Compound  Symmetry  Case  Method  Result
Mo₃Zn₂N  P4₁32, #213  -  r2SCAN  calculated band gap 0.00 eV
KGe₃P₃  Pmc2₁, #26  -  r2SCAN  bulk modulus 29 GPa
CaPtCu  Imma  (001) surface  r2SCAN+rVV10  work function 3.26 eV
PrPd₂In  P6₃/mmc, #194  -  r2SCAN  shear modulus 35 GPa; Young's modulus 93 GPa